loss of the CH3C(O)CHC(CH2)O ligand from Ni(CH3C(O)CHC(CH2)O)* to give Ni* + CH3C(O)CHC(CH2)O* on the Al termination of NiAl(100)
functional: r2SCAN+rVV10//rev-vdW-DF2
remark: this method puts whole depositions too far uphill
surface reaction energy ΔE, each adsorbate in its own cell: -0.26 eV

bare Ge(100)-p(2×2), buckled-dimer reconstruction, reaction ZrCp(NMe2)3 → Zr(C5H5)(NMe2)2* + NMe2* (dissociative adsorption), A = 1.28 nm² per surface cell
functional: HSE06-D3(BJ)//r2SCAN+rVV10
remark: not checked against measurements
energy of the product relative to the separated reactants: -2.33 eV
energy of the product at the best site found, relative to the separated reactants: -3.09 eV

clean GaN(10-10) surface, etch step *GaBr + HBr(g) → *GaBr-Br + H (on 1 N), where Br is shared with Ga (HBr splitting its H-Br bond; once the site has reacted with 1 HBr), simulation cell of 0.99 nm²
functional: r2SCAN+rVV10
remark: not checked against measurements; other bonds change too; the product isn't quite the equation's
E(product) − E(separated reactants): -2.76 eV

Zr2Al2O7 in non-crystalline form, reaction Zr-O + H2 → Zr-H + H-O of one molecule with one Zr-O bond, one site picked for a low TS, d(Zr–O) = 2.12 Å, CN(attacked Zr) = 6 O, CN(leaving O) = 2 Al + 1 Zr, angles to the bond at O = 108°, 130°
functional: PBE0-D3(BJ) on r2SCAN+rVV10 geometries
remark: the same calculation in r2SCAN+rVV10 missed its lab check on reaction energies; a learned potential made the glass; other bonds change too; the search is unsure in glasses with a metal; the attacked bond doesn't fully break
reaction energy relative to the gas-phase molecule and the pristine glass (negative = exothermic): 1.05 eV

elementary step MoCl5* → MoCl4* + Cl* on the Si termination of tetragonal MoSi2(112) at 5.6 nm⁻² I precoverage, in-plane cell area 1.24 nm²
functional: RPBE//rev-vdW-DF2
remark: this method puts whole depositions too far uphill; the surface itself rearranges; the layer rearranges into a higher form than its reference, and a lower one may exist; the search may have missed a lower arrangement of the layer
surface reaction energy ΔE, each adsorbate in its own cell: 1.18 eV

GeSe in non-crystalline form, reaction Ge-Ge + HF → Ge-F + H-Ge of one molecule with one Ge-Ge bond, single 2.62 Å Ge–Ge bond, a low-TS choice, attacked Ge linked to 2 Se and 2 Ge, leaving Ge linked to 1 Se and 2 Ge at angles of 81° and 101° to the bond
functional: r2SCAN+rVV10
remark: this method missed its lab check on reaction energies; a learned potential made the glass; other bonds change too
reaction energy relative to the gas-phase molecule and the pristine glass (negative = exothermic): 0.60 eV

SiCl2I* → SiClI* + Cl* on the Sc/Si-terminated ScSi(010) surface (lattice constants c < a < b)
functional: r2SCAN+rVV10//rev-vdW-DF2
remark: not checked against measurements
surface reaction energy ΔE, each adsorbate in its own cell: -0.99 eV

decomposition of adsorbed Hf(NH2)Br to adsorbed HfBr and adsorbed NH2 on Hf/N-terminated HfN(100)
functional: RPBE//rev-vdW-DF2
remark: this method puts whole depositions too far uphill
surface reaction energy ΔE, each adsorbate in its own cell: 1.38 eV

α-cristobalite SiO2(101) with 4.9 Q3 silanols (single Si-OH) per nm², reaction O-Zr(NMe2)3* + O3 → O-Zr(NMe2)2(NMeCH2-OOOH)* (oxidant's insertion; following O-H* + Zr(NMe2)4 → O-Zr(NMe2)3* + HNMe2; the grafted Zr is bonded to one O and one OH of the surface), A = 1.63 nm² per surface cell
functional: HSE06-D3(BJ)//r2SCAN+rVV10
remark: not checked against measurements; other bonds change too; the starting surface has a lower form
energy of the product relative to the separated reactants: -2.56 eV

HCOOH* → CHOH* + O* on Mo(110) precovered with 1.7 C6H6/nm², in-plane cell area 1.75 nm²
functional: rev-vdW-DF2
remark: not checked against measurements
surface reaction energy ΔE, each adsorbate in its own cell: -1.07 eV

elementary step SiCl3* → SiCl2* + Cl* at the Si/Ti-terminated (0001) surface of Ti5Si3
functional: RPBE//rev-vdW-DF2
remark: not checked against measurements; the program warned about an electronic state
surface reaction energy ΔE, each adsorbate in its own cell: -1.27 eV

amorphous GeSe2, reaction Se-Se + HBr → Se-Br + H-Se of one molecule with one Se-Se bond, at one 2.41 Å bond picked for a low transition state, with the attacked Se bonded to 1 Ge and 1 Se, and the leaving Se to 1 Ge and 1 Se at an angle of 86° to the bond
functional: rev-vdW-DF2 on r2SCAN+rVV10 geometries
remark: the same calculation in r2SCAN+rVV10 missed its lab check on reaction energies; a learned potential made the glass
reaction energy relative to the gas-phase molecule and the pristine glass (negative = exothermic): 0.48 eV

reaction Al(C2H5)(acac)* → Al(C2H5)* + acac* on Al/Cu-terminated η2-CuAl(001) (axes b < c < a), acac: acetylacetonate
functional: r2SCAN+rVV10//rev-vdW-DF2
remark: this method puts whole depositions too far uphill
surface reaction energy ΔE, each adsorbate in its own cell: 1.42 eV

the reaction Al(N(CH3)2)3* + Ti(CH3)Cl3* → Al(N(CH3)2)3Cl* + Ti(CH3)Cl2* on Al-terminated Al3Ti(110)
functional: r2SCAN+rVV10//rev-vdW-DF2
remark: this method puts whole depositions too far uphill; may include the slab's own magnetism
surface reaction energy ΔE, each adsorbate in its own cell: 0.47 eV

the reaction N2H4* + I* → NH2NH* + HI* on Cu(111)
functional: RPBE//rev-vdW-DF2
remark: not checked against measurements
surface reaction energy ΔE, each adsorbate in its own cell: 1.86 eV

reaction MoH2(cyclo[CCHCHCHCH])(Cp)* → MoH2(Cp)* + cyclo[CCHCHCHCH]* on Mo/N-terminated β-Mo2N(001)
functional: optB88-vdW//rev-vdW-DF2
remark: this method puts whole depositions too far uphill; an adsorbate's ring lies on the surface, and has nearly left its metal
surface reaction energy ΔE, each adsorbate in its own cell: -0.31 eV